Calculated properties

Pt7Ni in Fm-3m, under biaxial strain of +2% in the (001) plane, other dimensions fixed / GGA-PBEsol / lowest zone-centre optic mode frequency (negative when imaginary): 75.18 cm-1
AgCuHgPbTe4 in I-4 / HSEsol / calculated energy band gap: 0.00 eV